Computed values

## ZnF2(100) with a Ru7B3(11-20) overlayer
r2SCAN+rVV10 results
shortest interatomic distance across the interface: 1.47 angstrom
potential step due to the interface dipole: -1.34 eV